Computed values

When thermal ALD of Rh on Rh(111) from Rh(acac)3, then O2, then NH3 (doses: 10 Pa for 2 s then 100 Pa for 10 s then 100 Pa for 10 s, with 5 s purges, acac: acetylacetonate) is calculated with a mean-field microkinetic model on RPBE//rev-vdW-DF2 (worse than guessing on published processes) (remark: this model missed its lab check; the model has no sink for the precursor's carbon, so any that stays limits growth; no growth of Rh, with solid RhO2 favoured; that may be false, as this functional puts deposition too far uphill), the net Rh loading per cycle at T = 100 °C is 0.00 atoms/nm², the net Rh loading per cycle at T = 200 °C is 0.00 atoms/nm² and the net Rh loading per cycle at T = 300 °C is 0.00 atoms/nm².